Calculated properties

formula & symmetry & functional & result \\
\hline
Sc$_{3}$Zr$_{4}$Ge$_{6}$Te & Pmmn, no. 59 & r2SCAN+rVV10 & calculated density 6.43 g/cc; E$_{compound}$ − E$_{competing}$ phases 36 meV atom⁻¹; cohesive energy per atom 5.49 eV per atom; DOS at E$_{F}$ 0.42 per eV per atom \\
Mg$_{4}$Fe$_{7}$Cr(SO$_{4}$)$_{8}$F$_{8}$ & P$\bar{1}$, no. 2 & r2SCAN+U & calculated density 3.33 g/cc; E$_{compound}$ − E$_{competing}$ phases 66 meV atom⁻¹ \\